| compound | space group | case | functional | remark | mean electron mass [m_e] |
|---|---|---|---|---|---|
| Cs2HgCl4 | P21 | - | PBEsol+D3(BJ) | doubtful: it relaxed to a cell whose proportions differ from the given one's by over 8% | 0.52 |
| WMo3S8 | Pmm2 | (010) biaxial strain, ε = +2% | LDA | - | 0.60 |
| SiGe3O8 | C2 | +2% strain applied along the [100] axis | r²SCAN | - | 0.50 |
| YAlO3 | R-3 | - | PBE | doubtful | 2.13 |
| LaAlTa2O8 | P2 | - | r²SCAN | doubtful | 3.12 |
| Cu3In2AlO6 | C2/m | (010) biaxial strain, ε = +4.5% | PBE | - | 0.47 |
| Ag5PS4Cl2 | Amm2 | -0.8% biaxial strain in the (010) plane | GLLB-SC | - | 0.25 |
| MgSiN2 | R3m | (0001) biaxial strain, ε = +3% | rSCAN | - | 0.26 |
| Bi3SbS3Te3 | R3m | -1% uniaxial strain along [1-100] | LDA | - | 0.19 |
| RbKMg2F6 | Fm-3m | - | PBEsol | - | 0.48 |
| Rb2LuAgI6 | Fm-3m | - | r²SCAN | - | 0.26 |
| Ga2ScIn3N6 | C2 | - | rSCAN | - | 0.15 |
| wurtzite MgTe | P63mc | - | PBE | - | 0.17 |
| Ga5PAs4 | I-4 | - | PBE | - | 0.06 |
| Y2ScInN4 | R3m | - | r²SCAN | - | 0.40 |
| Mg2TiGeO6 | R3 | - | PBE | - | 1.38 |
| Ag4FCl3 | P4/mmm | (110) biaxial strain, ε = -0.5% | PBE+D3(BJ) | - | 0.29 |
| MgTiS3 | P4mm | - | LDA+U | doubtful | 0.60 |
| Li2KInF6 | Fm-3m | - | r²SCAN | - | 0.67 |
| tetragonal ZrOS | P4/nmm | +3% uniaxial strain along [110], other dimensions held | r²SCAN | - | 0.45 |
| CuCoTiO4 | Imma | - | vdW-DF-C09 | doubtful | 1.32 |
| Ba2OTe | R-3m | - | PBE | - | 0.42 |
| Bi2BrICl4 | - | atomically thin sheet, +1.5% equibiaxial in-plane strain | RPBE | - | 0.79 |
| SrSc2HfO6 | Imm2 | - | optB88-vdW | - | 1.41 |